Crystal & Symmetry & Functional & Cs 5p PDOS per atom integrated over occupied states & Occupied Cs 5p band center relative to the valence band maximum [eV] & Sc 3d PDOS per atom integrated over occupied states & Ac 6d PDOS per atom integrated over occupied states & Ac 5f PDOS per atom integrated over occupied states & Occupied Ac 5f band center relative to the valence band maximum [eV] \\
\hline
Cs$_3$Ac$_2$ScS$_6$ & C2/m & r2SCAN+rVV10 & 5.9 & -7.76 & 1.5 & 1.8 & 0.5 & -2.18 \\